Crystal	Space group	Functional	Formation energy per atom [eV/atom]
intermetallic Ca2CdBi2	Cmc21, No. 36	MACE-MPA-0 (machine-learned potential)	-0.66